First-principles data

compound & space group & system & functional & result \\
\hline
rhombohedral KIBr$_{2}$ & R$\bar{3}$m & - & SevenNet-0 (machine-learned potential) & C$_{44}$ 0.47 GPa; isotropic Poisson ratio (VRH) 0.429 \\
orthorhombic Fr$_{2}$Sb$_{2}$As & Fmmm & - & PET-MAD-S 1.6 (machine-learned potential) & Γ-point frequency of the computational cell's topmost phonon branch 230.8 cm⁻¹; ΔE$_{mix}$ vs. Fmmm Fr$_{2}$Sb$_{3}$ and Fmmm Fr$_{2}$As$_{3}$ 14.62 meV/atom \\
monoclinic Ba$_{4}$PtP(001) surface & C2/c & 12.7 Å thick film & r2SCAN+SOC & electron work function 2.33 eV \\
hexagonal Ga$_{2}$AlN$_{2}$P & P6$_{3}$mc & - & PBEsol & C$_{33}$ 279.2 GPa; C$_{44}$ 61.59 GPa; isotropic Poisson ratio (VRH) 0.278; estimated Vickers hardness (empirical correlation) 10.67 GPa \\